The reaction HfCp(NMe2)3 → HfCp(NMe2)3* (between the inhibitors; HfCp(NMe2)3 = (cyclopentadienyl)tris(dimethylamido)hafnium) at a full inhibitor layer of 1,3-dimethylimidazol-2-ylidene (bound by IMe + H* → C5H9N2*; 0.8 per nm²) on a-HfO<sub>2</sub> with an OH site density of 6.7 sites/nm² (1.19 nm² cell, gas at 10 Pa) was studied in transition-state theory on rev-vdW-DF2//r2SCAN+rVV10 (remark: not checked against measurements; from a constrained structure, not a true saddle; one patch of a glass that a learned potential made; the product can fall back, so it assumes a further step that takes 1 s; the top may be a constrained point on the way into the layer; with estimated vibrations), where its log10 of the net rate per site in s⁻¹, ignoring competing reactions (150 °C) equals -1.8, its log10 of the net rate per site in s⁻¹, ignoring competing reactions (250 °C) equals -5.1 and its log10 of the net rate per site in s⁻¹, ignoring competing reactions (350 °C) equals -7.4.

Within transition-state theory on HSE06-D3(BJ)//r2SCAN+rVV10, the reaction [C4H9S]* + Ru(EtCp)2 → EtCp* + [C4H9S]Ru(EtCp) (Ru(EtCp)2 = bis(ethylcyclopentadienyl)ruthenium) at a full inhibitor layer of butanethiol (bound by BuSH + OH* → C4H9S* + H2O; 5.5 per nm²), less one molecule per cell, on hydroxylated (0001) face of hexagonal wurtzite ZnO with OH in bridging positions at 5.6 groups per nm² (1.44 nm² cell, gas at 10 Pa) (remark: not checked against measurements; from a constrained structure, not a true saddle; the final products' energy is unknown; the polar slab has an unscreened field; with estimated vibrations) is found to have a log10 of the net rate per site in s⁻¹, ignoring competing reactions (150 °C) of -61.1, a log10 of the net rate per site in s⁻¹, ignoring competing reactions (250 °C) of -49.7 and a log10 of the net rate per site in s⁻¹, ignoring competing reactions (350 °C) of -42.0.

Within transition-state theory on r2SCAN+rVV10, the reaction OH* + PhPO3H2 → C6H6O3P* + H2O (PhPO3H2 = phenylphosphonic acid) on methylated amorphous SiO<sub>2</sub> with 2.8 × 10¹⁴ Si-CH<sub>3</sub>/cm² and 1.4 × 10¹⁴ OH/cm² (SiOCH model) (1.45 nm² cell, gas at 10 Pa) (remark: this method missed its lab check on sticking probabilities; a higher saddle may lie on the way; one patch of a glass that a learned potential made; the slab may have a lower form) is found to have a log10 of the net rate per site in s⁻¹, ignoring competing reactions (150 °C) of 0.9, a log10 of the net rate per site in s⁻¹, ignoring competing reactions (250 °C) of 1.0, a log10 of the net rate per site in s⁻¹, ignoring competing reactions (350 °C) of 0.4 and a log10 of the net rate per site in s⁻¹, ignoring competing reactions (450 °C) of 0.0.

The reaction [C6H3N3]H* + RuO4 → [C6H3N3]ORuO2(OH)* at a full inhibitor layer of benzotriazole (bound by benzotriazole → C6H4N3* + ½ H2; 4.7 per nm²) on bare (111) face of copper (1.48 nm² cell, gas at 10 Pa) was studied in transition-state theory on rev-vdW-DF2//r2SCAN+rVV10 (remark: not checked against measurements; from a constrained structure, not a true saddle; the adsorbed precursor is ionized, so this holds only at about one per cell; with estimated vibrations), where its log10 of the net rate per site in s⁻¹, ignoring competing reactions (250 °C) equals -1.4 and its log10 of the net rate per site in s⁻¹, ignoring competing reactions (350 °C) equals -1.2.

Within transition-state theory on optB88-vdW//r2SCAN+rVV10, the reaction O-[C5H13O2Si]* + MoCl5 → O-MoCl4* + [C5H13O2Si]Cl at a full inhibitor layer of trimethoxy(propyl)silane (bound by Si(nPr)(OMe)3 + H* → SiC5H13O2* + CH4O; 1.6 per nm²), less one molecule per cell, on amorphous Ta2O5 with 4.7 OH per nm² (1.27 nm² cell, gas at 10 Pa) (remark: not checked against measurements; a higher saddle may lie on the way; from a constrained structure, not a true saddle; one patch of a glass that a learned potential made; other bonds change too; the slab has a lower form; with estimated vibrations) is found to have a log10 of the net rate per site in s⁻¹, ignoring competing reactions (250 °C) of -16.7, a log10 of the net rate per site in s⁻¹, ignoring competing reactions (400 °C) of -12.8 and a log10 of the net rate per site in s⁻¹, ignoring competing reactions (550 °C) of -10.6.

Within transition-state theory on optB88-vdW//r2SCAN+rVV10, the reaction MoF5* + H2 → MoHF4* + HF on amorphous WO3 with 4.1 OH per nm² (a model of tungsten's native oxide), carrying the product of MoF6 → MoF5* + F* (1.46 nm² cell, gas at 10 Pa) (remark: not checked against measurements; a higher saddle may lie on the way; an unconfirmed saddle; one patch of a glass that a learned potential made; the precursor's own reaction is doubtful) is found to have a log10 of the net rate per site in s⁻¹, ignoring competing reactions (150 °C) of -17.5, a log10 of the net rate per site in s⁻¹, ignoring competing reactions (250 °C) of -13.7, a log10 of the net rate per site in s⁻¹, ignoring competing reactions (350 °C) of -11.1 and a log10 of the net rate per site in s⁻¹, ignoring competing reactions (450 °C) of -9.3.

The reaction Hf(NMe2)4 → HfC6H18N3* + C2H6N* (Hf(NMe2)4 = tetrakis(dimethylamido)hafnium) at a full inhibitor layer of aniline (bound by aniline → C6H6N* + ½ H2; 3.9 per nm²), less one molecule per cell, on (110) face of molybdenum with a half monolayer of atomic oxygen adsorbed in threefold hollow positions (2×1 periodicity) (1.82 nm² cell, gas at 10 Pa) was studied in transition-state theory on rev-vdW-DF2//r2SCAN+rVV10 (remark: not checked against measurements; from a constrained structure, not a true saddle; the inhibitors move aside, over an unknown barrier; the product can fall back, so it assumes a further step that takes 1 s; the top may be a constrained point on the way into the layer; with estimated vibrations), where its log10 of the net rate per site in s⁻¹, ignoring competing reactions (150 °C) equals -25.6, its log10 of the net rate per site in s⁻¹, ignoring competing reactions (250 °C) equals -24.6 and its log10 of the net rate per site in s⁻¹, ignoring competing reactions (350 °C) equals -24.0.

Within transition-state theory on rev-vdW-DF2//r2SCAN+rVV10, the reaction [C4H7O]* + Mo(cht)(CO)3 → [C4H7O]Mo(cht)(CO)2* + CO (Mo(cht)(CO)3 = tricarbonyl(cycloheptatriene)molybdenum) at a full inhibitor layer of butanal (bound by butanal → C4H7O* + ½ H2; 4.0 per nm²) on bare (110) face of tungsten (1.48 nm² cell, gas at 10 Pa) (remark: not checked against measurements; a spectator ligand has slipped on or left its metal; an unconfirmed saddle; the separated products may be too high; the top may be a constrained point on the way into the layer; with estimated vibrations) is found to have a log10 of the net rate per site in s⁻¹, ignoring competing reactions (150 °C) of -26.8, a log10 of the net rate per site in s⁻¹, ignoring competing reactions (250 °C) of -22.6 and a log10 of the net rate per site in s⁻¹, ignoring competing reactions (350 °C) of -19.7.

The reaction Ru(chd)(CO)2* + H2 → RuH(CO)2(chd·H)* (and then RuC8H10O2 leaves to the gas) on a-Al<sub>2</sub>O<sub>3</sub>:OH (7.2 per nm²) with Ru(chd)(CO)<sub>2</sub>* from the Ru(chd)(CO)<sub>3</sub> → Ru(chd)(CO)<sub>2</sub>* + CO step (1.11 nm² cell, gas at 10 Pa) was studied in transition-state theory on HSE06-D3(BJ)//r2SCAN+rVV10 (remark: not checked against measurements; an upper limit; one patch of a glass that a learned potential made; the path runs on past a lower product; the saddle covers only part of the step; the saddle may be that of another motion; the slab has a lower form; with estimated vibrations), where its log10 of the net rate per site in s⁻¹, ignoring competing reactions (150 °C) equals -9.5, its log10 of the net rate per site in s⁻¹, ignoring competing reactions (250 °C) equals -6.1, its log10 of the net rate per site in s⁻¹, ignoring competing reactions (350 °C) equals -3.9 and its log10 of the net rate per site in s⁻¹, ignoring competing reactions (450 °C) equals -2.3.

Within transition-state theory on r2SCAN+rVV10, the reaction [C6H6N]* + AlHMe2 → Me* + [C6H6N]AlHMe* (AlHMe2 = hydridodimethylaluminium) at a full inhibitor layer of aniline (bound by aniline → C6H6N* + ½ H2; 4.5 per nm²), less one molecule per cell, on clean TiN(100) surface (1.78 nm² cell, gas at 10 Pa) (remark: not checked against measurements; a lower path may exist; from a constrained structure, not a true saddle; in the adsorbed product the ligand only bridges to the surface; its electronic state is in doubt; the product can fall back, so it assumes a further step that takes 1 s; the top may be a constrained point on the way into the layer; the top of the way in, as none of the reaction's own was located; with estimated vibrations) is found to have a log10 of the net rate per site in s⁻¹, ignoring competing reactions (150 °C) of -6.3, a log10 of the net rate per site in s⁻¹, ignoring competing reactions (250 °C) of -4.8 and a log10 of the net rate per site in s⁻¹, ignoring competing reactions (350 °C) of -4.2.

The reaction Ru(tmm)(CO)3 → Ru(tmm)(CO)2* + CO (Ru(tmm)(CO)3 = tricarbonyl(trimethylenemethane)ruthenium) at a full inhibitor layer of 3-hexyne (bound by hexyne + H* → C6H11*; 2.7 per nm²) on OH-terminated a-MoO<sub>3</sub> (4.1 OH/nm²) as a model for molybdenum native oxide (1.46 nm² cell, gas at 10 Pa) was studied in transition-state theory on r2SCAN+rVV10 (remark: not checked against measurements; an unconfirmed saddle; one patch of a glass that a learned potential made; with estimated vibrations), where its log10 of the net rate per site in s⁻¹, ignoring competing reactions (250 °C) equals -13.8 and its log10 of the net rate per site in s⁻¹, ignoring competing reactions (350 °C) equals -11.5.

Within transition-state theory on HSE06-D3(BJ)//r2SCAN+rVV10, the reaction Ru(tmm)(CO)3 → Ru(tmm)(CO)2* + CO (Ru(tmm)(CO)3 = tricarbonyl(trimethylenemethane)ruthenium) at a full inhibitor layer of butanethiol (bound by BuSH + NH2* → C4H9S* + NH3; 3.4 per nm²) on NH<sub>2</sub>- and H-passivated Si(100)-(2×1) with one of each on every dimer and the NH<sub>2</sub> groups lined up on a single side of the row (1.18 nm² cell, gas at 10 Pa) (remark: not checked against measurements; a higher saddle may lie on the way; with estimated vibrations) is found to have a log10 of the net rate per site in s⁻¹, ignoring competing reactions (150 °C) of -23.8, a log10 of the net rate per site in s⁻¹, ignoring competing reactions (250 °C) of -19.3 and a log10 of the net rate per site in s⁻¹, ignoring competing reactions (350 °C) of -16.1.

Within transition-state theory on rev-vdW-DF2//r2SCAN+rVV10, the reaction [C4H9S]* + MoCl5 → Cl* + [C4H9S]MoCl4 at a full inhibitor layer of butanethiol (bound by BuSH → C4H9S* + ½ H2; 5.4 per nm²), less one molecule per cell, on bare (111) face of platinum (1.67 nm² cell, gas at 10 Pa) (remark: not checked against measurements; a lower path may exist; from a constrained structure, not a true saddle; the products lie above the transition state; the separated products may be too high; the top may be a constrained point on the way into the layer; with estimated vibrations) is found to have a log10 of the net rate per site in s⁻¹, ignoring competing reactions (250 °C) of -0.5, a log10 of the net rate per site in s⁻¹, ignoring competing reactions (400 °C) of 0.9 and a log10 of the net rate per site in s⁻¹, ignoring competing reactions (550 °C) of 1.7.

The reaction [C6H5O]* + Hf(NMe2)4 → NMe2* + [C6H5O]Hf(NMe2)3 (Hf(NMe2)4 = tetrakis(dimethylamido)hafnium) at a full inhibitor layer of phenol (bound by phenol → C6H5O* + H*; 1.7 per nm²) on amorphous Si<sub>3</sub>N<sub>4</sub> with surface densities of 4.3 NH<sub>2</sub> and 4.3 NH per nm² (1.16 nm² cell, gas at 10 Pa) was studied in transition-state theory on r2SCAN+rVV10 (remark: not checked against measurements; from a constrained structure, not a true saddle; its edge-sharing tetrahedra may be unusually reactive; one patch of a glass that a learned potential made; the slab has a lower form; with estimated vibrations), where its log10 of the net rate per site in s⁻¹, ignoring competing reactions (150 °C) equals -14.5, its log10 of the net rate per site in s⁻¹, ignoring competing reactions (250 °C) equals -12.7 and its log10 of the net rate per site in s⁻¹, ignoring competing reactions (350 °C) equals -11.4.

Within transition-state theory on rev-vdW-DF2//r2SCAN+rVV10, the reaction [C5H14NSi]* + Ru(EtCp)2 → EtCp* + [C5H14NSi]Ru(EtCp)* (Ru(EtCp)2 = bis(ethylcyclopentadienyl)ruthenium) at a full inhibitor layer of (dimethylamino)trimethylsilane (bound by SiMe3(NMe2) → SiC5H14N* + ½ H2; 2.2 per nm²) on bare (10-10) face of ruthenium (0.92 nm² cell, gas at 10 Pa) (remark: not checked against measurements; from a constrained structure, not a true saddle; its electronic state is in doubt; r2SCAN+rVV10's magnetism here may be an artefact; the final products' energy is unknown; with estimated vibrations) is found to have a log10 of the net rate per site in s⁻¹, ignoring competing reactions (150 °C) of -44.6, a log10 of the net rate per site in s⁻¹, ignoring competing reactions (250 °C) of -36.3 and a log10 of the net rate per site in s⁻¹, ignoring competing reactions (350 °C) of -30.5.

Within transition-state theory on rev-vdW-DF2//r2SCAN+rVV10, the reaction [C4H7O]* + Hf(NMe2)4 → NMe2* + [C4H7O]Hf(NMe2)3* (Hf(NMe2)4 = tetrakis(dimethylamido)hafnium) at a full inhibitor layer of butanal (bound by butanal → C4H7O* + H*; 3.8 per nm²) on clean (001) surface of C54-type TiSi<sub>2</sub> (1.57 nm² cell, gas at 10 Pa) (remark: not checked against measurements; from a constrained structure, not a true saddle; other bonds change too; the product can fall back, so it assumes a further step that takes 1 s; the slab has a lower form; with estimated vibrations) is found to have a log10 of the net rate per site in s⁻¹, ignoring competing reactions (150 °C) of -22.9, a log10 of the net rate per site in s⁻¹, ignoring competing reactions (250 °C) of -22.5 and a log10 of the net rate per site in s⁻¹, ignoring competing reactions (350 °C) of -22.2.

The reaction MoO2Cl2 → MoO2Cl* + Cl* at a full inhibitor layer of 3-hexyne (bound by hexyne + H* → C6H11*; 2.8 per nm²), less one molecule per cell, on wurtzite-structure (B4) CoO(0001) with 5.7 bridging OH per nm², standing in for the native oxide of cobalt (1.40 nm² cell, gas at 10 Pa) was studied in transition-state theory on HSE06-D3(BJ)//r2SCAN+rVV10 (remark: not checked against measurements; a lower path may exist; a surface atom is drawn up, over an unknown barrier; from a constrained structure, not a true saddle; the rate leaves out the wait in a deeper state, so may be far too fast; the reference layer relaxed to a lower form; the top may be a constrained point on the way into the layer; with estimated vibrations), where its log10 of the net rate per site in s⁻¹, ignoring competing reactions (250 °C) equals -3.6, its log10 of the net rate per site in s⁻¹, ignoring competing reactions (400 °C) equals 0.2 and its log10 of the net rate per site in s⁻¹, ignoring competing reactions (550 °C) equals 0.9.

Within transition-state theory on r2SCAN+rVV10, the reaction MoO2(acac)2 → MoO2(acac)* + acac* (MoO2(acac)2 = bis(acetylacetonato)dioxomolybdenum) on hydroxylated monoclinic ZrO2(-111), with 4.5 bridging OH per nm² (1.33 nm² cell, gas at 10 Pa) (remark: this method missed its lab check on sticking probabilities; a lower path may exist; includes a rearrangement of the surface; other bonds change too; the saddle may be that of another motion; with estimated vibrations) is found to have a log10 of the net rate per site in s⁻¹, ignoring competing reactions (150 °C) of 2.2, a log10 of the net rate per site in s⁻¹, ignoring competing reactions (250 °C) of 4.0, a log10 of the net rate per site in s⁻¹, ignoring competing reactions (350 °C) of 4.1 and a log10 of the net rate per site in s⁻¹, ignoring competing reactions (450 °C) of 3.5.

The reaction Ru(EtCp)2 → Ru(EtCp)* + EtCp* (Ru(EtCp)2 = bis(ethylcyclopentadienyl)ruthenium) at a full inhibitor layer of (dimethylamino)trimethylsilane (bound by SiMe3(NMe2) → SiC5H14N* + ½ H2; 0.9 per nm²) on clean (010) surface of orthorhombic NiSi (Pnma, b < a and b < c) (1.13 nm² cell, gas at 10 Pa) was studied in transition-state theory on optB88-vdW//r2SCAN+rVV10 (remark: not checked against measurements; from a constrained structure, not a true saddle; the slab has a lower form; with estimated vibrations), where its log10 of the net rate per site in s⁻¹, ignoring competing reactions (150 °C) equals -12.0, its log10 of the net rate per site in s⁻¹, ignoring competing reactions (250 °C) equals -8.6 and its log10 of the net rate per site in s⁻¹, ignoring competing reactions (350 °C) equals -7.4.

The reaction Ru(tmm)(CO)3 → Ru(tmm)(CO)2* + CO (Ru(tmm)(CO)3 = tricarbonyl(trimethylenemethane)ruthenium) at a full inhibitor layer of pyridine (bound by pyridine → pyridine*; 1.9 per nm²) on disordered RuO<sub>2</sub> adlayer on Ru(0001) with surface OH coverage of 3.8 per nm² (model of native RuOx on Ru) (1.57 nm² cell, gas at 10 Pa) was studied in transition-state theory on r2SCAN+rVV10 (remark: not checked against measurements; from a constrained structure, not a true saddle; one patch of a glass that a learned potential made; the reference layer relaxed to a lower form; the true top may be higher; with estimated vibrations), where its log10 of the net rate per site in s⁻¹, ignoring competing reactions (150 °C) equals -6.4, its log10 of the net rate per site in s⁻¹, ignoring competing reactions (250 °C) equals -5.3 and its log10 of the net rate per site in s⁻¹, ignoring competing reactions (350 °C) equals -4.6.

Within transition-state theory on HSE06-D3(BJ)//r2SCAN+rVV10, the reaction RuCp2 → Ru(C5H5)* + C5H5* (RuCp2 = bis(cyclopentadienyl)ruthenium) on Si<sub>0.5</sub>Ge<sub>0.5</sub>(100)(2×1) at 1 ML H coverage (one H on each dimer atom) (1.22 nm² cell, gas at 10 Pa) (remark: r2SCAN+rVV10 missed its lab check on sticking probabilities; a lower path may exist; one random arrangement of the alloy; other bonds change too; the product can fall back, so it assumes a further step that takes 1 s; the saddle covers only part of the step; with estimated vibrations) is found to have a log10 of the net rate per site in s⁻¹, ignoring competing reactions (150 °C) of -29.2, a log10 of the net rate per site in s⁻¹, ignoring competing reactions (250 °C) of -26.0, a log10 of the net rate per site in s⁻¹, ignoring competing reactions (350 °C) of -23.9 and a log10 of the net rate per site in s⁻¹, ignoring competing reactions (450 °C) of -22.3.

The reaction Hf(NMe2)4 → Hf(NMe2)3* + NMe2* (Hf(NMe2)4 = tetrakis(dimethylamido)hafnium) on bare (111) face of rhodium (0.99 nm² cell, gas at 10 Pa) was studied in transition-state theory on r2SCAN+rVV10 (remark: this method missed its lab check on sticking probabilities; crowded by its periodic images; r2SCAN+rVV10's magnetism here may be an artefact; the product can fall back, so it assumes a further step that takes 1 s; with estimated vibrations), where its log10 of the net rate per site in s⁻¹, ignoring competing reactions (150 °C) equals -8.2, its log10 of the net rate per site in s⁻¹, ignoring competing reactions (250 °C) equals -6.8, its log10 of the net rate per site in s⁻¹, ignoring competing reactions (350 °C) equals -5.7 and its log10 of the net rate per site in s⁻¹, ignoring competing reactions (450 °C) equals -5.0.